DFT results

DFT-HSE06 run on CaCu3Si3GeO12 in R-3 finished: calculated density = 5.612 g/cm^3, ⟨d_NN⟩ = 1.855 Å, unit cell dimension a = 9.901 Å, c lattice constant = 6.060 Å, mean separation ⟨d⟩ between germanium and its 6 closest neighbors = 1.881 Å, mean separation ⟨d⟩ between silicon and its 6 closest neighbors = 1.806 Å
r2SCAN+D3(BJ) run on SnWMoSe3S3 in Cm finished: calculated density = 6.366 g/cm^3, ⟨d_NN⟩ = 2.475 Å, unit cell dimension a = 16.24 Å, b-axis lattice constant = 3.365 Å, c lattice constant = 7.422 Å, angle between the a and c axes of the conventional cell = 109.8 degrees
DFT-r2SCAN run on orthorhombic Al2CoPdPt5 in #42 finished: calculated density = 15.34 g/cm^3, ⟨d_NN⟩ = 2.585 Å, unit cell dimension a = 3.950 Å, b-axis lattice constant = 11.85 Å, c lattice constant = 11.05 Å, mean separation ⟨d⟩ between palladium and its 12 closest neighbors = 2.757 Å
r2SCAN+rVV10 run on monoclinic Hf2S5SeV in #8 finished: calculated density = 5.559 g/cm^3, ⟨d_NN⟩ = 2.447 Å, unit cell dimension a = 6.150 Å, b-axis lattice constant = 10.67 Å, c lattice constant = 5.893 Å, angle between the a and c axes of the conventional cell = 91.00 degrees
DFT-r2SCAN run on monoclinic Ag3BaCaO6Sr in #8 finished: calculated density = 6.279 g/cm^3, ⟨d_NN⟩ = 2.225 Å, unit cell dimension a = 9.197 Å, b-axis lattice constant = 5.942 Å, c lattice constant = 6.768 Å, angle between the a and c axes of the conventional cell = 101.8 degrees
DFT-PBEsol run on monoclinic Ag4Bi4CaPb3 in #8 finished: calculated density = 10.03 g/cm^3, ⟨d_NN⟩ = 2.983 Å, unit cell dimension a = 17.48 Å, b-axis lattice constant = 4.930 Å, c lattice constant = 8.476 Å, angle between the a and c axes of the conventional cell = 118.9 degrees
DFT-r2SCAN run on orthorhombic Fe4H4Ti3Zr in #42 (remark: doubtful: the cells may be in different spin or electronic states, so their differences needn't come from the stated change) finished: calculated density = 6.562 g/cm^3
DFT-PBEsol run on rhombohedral Cr7FeMn3Si5 in #160 (remark: doubtful) finished: calculated density = 6.656 g/cm^3, ⟨d_NN⟩ = 2.400 Å, unit cell dimension a = 7.998 Å, c lattice constant = 9.797 Å, mean separation ⟨d⟩ between iron and its 14 closest neighbors = 2.592 Å, mean separation ⟨d⟩ between chromium and its 14 closest neighbors = 2.615 Å
DFT-r2SCAN run on tetragonal GaHf4Si in #97 finished: calculated density = 11.78 g/cm^3, ⟨d_NN⟩ = 2.753 Å, unit cell dimension a = 6.619 Å, c lattice constant = 5.225 Å, mean separation ⟨d⟩ between hafnium and its 15 closest neighbors = 3.198 Å
DFT-r2SCAN run on tetragonal La2O7Si2 in #96 finished: calculated density = 4.838 g/cm^3, ⟨d_NN⟩ = 1.759 Å, unit cell dimension a = 6.970 Å, c lattice constant = 12.60 Å, mean separation ⟨d⟩ between lanthanum and its 7 closest neighbors = 2.500 Å; vs measured: La2O7Si2 (monoclinic, P21/c): density 4.85 g/cm³
DFT-r2SCAN run on monoclinic Hf5Mo2N8Ti in #10 finished: calculated density = 11.77 g/cm^3, ⟨d_NN⟩ = 2.202 Å, unit cell dimension a = 5.478 Å, b-axis lattice constant = 3.152 Å, c lattice constant = 10.33 Å, angle between the a and c axes of the conventional cell = 100.2 degrees
DFT-r2SCAN run on hexagonal Co3MnNi3 in #176 finished: calculated density = 8.829 g/cm^3, ⟨d_NN⟩ = 2.441 Å, unit cell dimension a = 6.606 Å, c lattice constant = 4.060 Å, mean separation ⟨d⟩ between manganese and its 12 closest neighbors = 2.510 Å
DFT-r2SCAN run on cubic Be3MgTe4 in #215 finished: calculated density = 4.597 g/cm^3, ⟨d_NN⟩ = 2.522 Å, unit cell dimension a = 5.876 Å, mean separation ⟨d⟩ between beryllium and its 4 closest neighbors = 2.497 Å, mean separation ⟨d⟩ between magnesium and its 4 closest neighbors = 2.701 Å
DFT-r2SCAN run on orthorhombic Nb5Tl in #65 finished: calculated density = 9.942 g/cm^3, ⟨d_NN⟩ = 2.824 Å, unit cell dimension a = 4.688 Å, b-axis lattice constant = 13.70 Å, c lattice constant = 3.479 Å, mean separation ⟨d⟩ between niobium and its 2 closest neighbors = 2.805 Å
DFT-PBEsol run on cubic Ba2DyS6Sb in #225 finished: calculated density = 4.881 g/cm^3, ⟨d_NN⟩ = 2.695 Å, unit cell dimension a = 10.07 Å, mean separation ⟨d⟩ between sulfur and its 2 closest neighbors = 2.519 Å
DFT-HSE06 run on Mg2TeS in Cm finished: calculated density = 3.128 g/cm^3, ⟨d_NN⟩ = 2.546 Å, unit cell dimension a = 15.72 Å, b-axis lattice constant = 4.308 Å, c lattice constant = 7.408 Å, angle between the a and c axes of the conventional cell = 118.2 degrees
DFT-PBEsol run on monoclinic Ga3InMg2O12Zn4 in #6 finished: calculated density = 5.381 g/cm^3, ⟨d_NN⟩ = 1.956 Å, unit cell dimension a = 5.676 Å, b-axis lattice constant = 3.259 Å, c lattice constant = 13.91 Å, angle between the a and c axes of the conventional cell = 97.75 degrees
DFT-r2SCAN run on triclinic As3N4O4Sb in #1 finished: calculated density = 4.009 g/cm^3, ⟨d_NN⟩ = 1.760 Å, unit cell dimension a = 5.081 Å, b-axis lattice constant = 5.091 Å, c lattice constant = 7.488 Å, mean separation ⟨d⟩ between antimony and its 4 closest neighbors = 1.934 Å
DFT-r2SCAN run on monoclinic BaS2Se2Sr5Te2 in #6 finished: calculated density = 4.407 g/cm^3, ⟨d_NN⟩ = 3.152 Å, unit cell dimension a = 7.849 Å, b-axis lattice constant = 4.539 Å, c lattice constant = 11.13 Å, angle between the a and c axes of the conventional cell = 90.23 degrees
DFT-HSE06 run on W2AlInO8 in P-3m1 finished: calculated density = 4.990 g/cm^3, ⟨d_NN⟩ = 1.885 Å, unit cell dimension a = 5.876 Å, c lattice constant = 7.095 Å, mean separation ⟨d⟩ between indium and its 6 closest neighbors = 2.135 Å, mean separation ⟨d⟩ between aluminum and its 6 closest neighbors = 2.806 Å
DFT-PBEsol run on triclinic Al3GaLa4O12 in #2 finished: calculated density = 6.769 g/cm^3, ⟨d_NN⟩ = 2.006 Å, unit cell dimension a = 5.363 Å, b-axis lattice constant = 5.387 Å, c lattice constant = 7.627 Å, mean separation ⟨d⟩ between gallium and its 6 closest neighbors = 1.962 Å
DFT-HSE06 run on In4Al4AsP5Sb2 in P1 finished: calculated density = 4.288 g/cm^3, ⟨d_NN⟩ = 2.472 Å, unit cell dimension a = 7.163 Å, b-axis lattice constant = 8.268 Å, c lattice constant = 8.319 Å, mean separation ⟨d⟩ between phosphorus and its 4 closest neighbors = 2.491 Å
r2SCAN+D3(BJ) run on tetragonal BiO4S8Sb7 in #107 finished: calculated density = 5.762 g/cm^3, ⟨d_NN⟩ = 2.403 Å, unit cell dimension a = 5.438 Å, c lattice constant = 26.93 Å, mean separation ⟨d⟩ between bismuth and its 4 closest neighbors = 2.439 Å, mean separation ⟨d⟩ between antimony and its 4 closest neighbors = 2.470 Å
r2SCAN+D3(BJ) run on Zr2TeSe3 in Pmn21 finished: calculated density = 5.472 g/cm^3, ⟨d_NN⟩ = 2.721 Å, unit cell dimension a = 3.850 Å, b-axis lattice constant = 6.639 Å, c lattice constant = 12.99 Å, mean separation ⟨d⟩ between tellurium and its 3 closest neighbors = 2.903 Å
DFT-r2SCAN run on triclinic Ge3O16Si5 in #1 finished: calculated density = 3.509 g/cm^3, ⟨d_NN⟩ = 1.632 Å, unit cell dimension a = 7.237 Å, b-axis lattice constant = 7.259 Å, c lattice constant = 7.280 Å, mean separation ⟨d⟩ between silicon and its 4 closest neighbors = 1.618 Å
DFT-r2SCAN run on tetragonal Ga2Ni12TaW in #139 finished: calculated density = 10.97 g/cm^3, ⟨d_NN⟩ = 2.516 Å, unit cell dimension a = 5.070 Å, c lattice constant = 14.23 Å, mean separation ⟨d⟩ between tungsten and its 12 closest neighbors = 2.523 Å, mean separation ⟨d⟩ between tantalum and its 12 closest neighbors = 2.542 Å
DFT-r2SCAN run on orthorhombic BaCuIr4Sb3Sr in #24 finished: calculated density = 11.03 g/cm^3, ⟨d_NN⟩ = 2.766 Å, unit cell dimension a = 6.231 Å, b-axis lattice constant = 6.246 Å, c lattice constant = 22.02 Å, mean separation ⟨d⟩ between strontium and its 16 closest neighbors = 3.446 Å
DFT-r2SCAN run on Sr2Pd6CuAg3 in P-6m2 finished: calculated density = 8.666 g/cm^3, ⟨d_NN⟩ = 2.754 Å, unit cell dimension a = 5.515 Å, c lattice constant = 8.735 Å, mean separation ⟨d⟩ between copper and its 6 closest neighbors = 2.645 Å, mean separation ⟨d⟩ between silver and its 6 closest neighbors = 2.722 Å
DFT-PBEsol run on tetragonal C2Cr4GeLa2Si3 in #107 finished: calculated density = 6.459 g/cm^3, ⟨d_NN⟩ = 2.261 Å, unit cell dimension a = 5.623 Å, c lattice constant = 10.84 Å, mean separation ⟨d⟩ between silicon and its 14 closest neighbors = 2.864 Å, mean separation ⟨d⟩ between germanium and its 14 closest neighbors = 2.886 Å
DFT-r2SCAN run on monoclinic Cu4MnSe3Te in #8 finished: calculated density = 6.105 g/cm^3, ⟨d_NN⟩ = 2.432 Å, unit cell dimension a = 8.042 Å, b-axis lattice constant = 7.936 Å, c lattice constant = 6.954 Å, angle between the a and c axes of the conventional cell = 124.3 degrees
DFT-r2SCAN run on Pt2In3Ga in Pn-3m finished: calculated density = 10.64 g/cm^3, ⟨d_NN⟩ = 2.731 Å, unit cell dimension a = 6.308 Å, mean separation ⟨d⟩ between indium and its 4 closest neighbors = 2.731 Å, mean separation ⟨d⟩ between gallium and its 4 closest neighbors = 2.731 Å
r2SCAN+D3(BJ) run on rhombohedral Se6Sn2Ta in #148 finished: calculated density = 6.365 g/cm^3, ⟨d_NN⟩ = 2.626 Å, unit cell dimension a = 6.613 Å, c lattice constant = 18.44 Å, mean separation ⟨d⟩ between tin and its 6 closest neighbors = 2.738 Å